SmCo12B6 (space group R-3m, #166)
functional: PBE
volume: 10 Å³ per atom